Formula; Space group; Method; Minimum vertical QP gap in eigenvalue-only self-consistent GW with fixed W (evGW0) [eV]
Rb2NiH6; Fm-3m; evGW0 from PBE; 5.91
SiO2N; R3; evGW0 from r²SCAN; 10.94